When V4Mn3Fe5 (space group P63/mmc) is calculated with PBE, the largest local magnetic moment (spin contribution) is 1.060 μB.